Crystal  Symmetry  Functional  K_0 [GPa]  measured
Cd2MgZnSe4  Pm  PBEsol  53  -
HfZr4O10  I4/m  MACE-MPA-0 (machine-learned potential)  234  -
Sn3SiGe8  P31m  GFN1-xTB (tight binding)  66  -
Fe4Pt5Ni7  Cmm2  PET-OMat-S (machine-learned potential)  137  -
WMoN2  P3m1  PET-OMAD-S (machine-learned potential)  272  -
Al4Sb3As  P-43m  r2SCAN  60  -
Cs2TiCl3Br3  R3m  PET-OMat-S (machine-learned potential)  8  -
H4MgCdO4  C2/m  vdW-DF-C09  65  -
Ta2Br5Cl3  Cm  PET-OMat-S+D3(BJ) (machine-learned potential)  17  -
P4SeS5  Cm  PBE+D3(BJ)  29  -
Al4P3As  I212121  PBE  79  -
Cd3Hg3S3TeSe2  P31m  Stillinger-Weber (force field)  57  -
B1 InN  -  r2SCAN  185  bulk modulus = 163 GPa (rock-salt, high-pressure phase, zero-pressure value, energy-dispersive XRD)
Fe2Ni2AuCu  Pm  PET-OMat-S (machine-learned potential)  155  -
W  Im-3m  PBE  304  bulk modulus = 310 GPa (bcc)
AgMg2  P6_3/mmc  PET-OMAD-S (machine-learned potential)  42  -
Cs2SnI6 double perovskite  -  PBE  7  -
MgTiSnO5  Cmc2_1  rigid-ion Morse (force field)  157  -
CoNiCu2Al6  P3m1  PBEsol  132  -
MoGeSi  I4mm  PBE  181  -
Pd2GeSi  Pmc2_1  PET-OMAD-S (machine-learned potential)  147  -
PtNiTe2  R3m  LDA  75  -
Al2InGa3Sb6  P31m  PET-OMAD-S (machine-learned potential)  49  -
LuScSbBi  R3m  PET-OMAD-S (machine-learned potential)  56  -